CsK2AsO4 [I-42m], (100) surface, 6.4 Å film
functional: HSE03
CBM depth below vacuum: 1.02 eV

Sr3Ni3Ga4 [R3m]
functional: HSE12s
remark: doubtful: the average over energy may be far from the value at the Fermi level itself, and can even change the other way
DOS near E_F (about ±0.4 eV): 0.311 states/eV per atom

tetragonal ScRh2Si2(100) surface [I4/mmm], 7.9 Å slab
functional: LDA
work function φ: 4.47 eV

rhombohedral Hf2Zr2Ti3N7 [R3m]
functional: r2SCAN+SOC
DOS near E_F (about ±0.4 eV): 0.359 states/eV per atom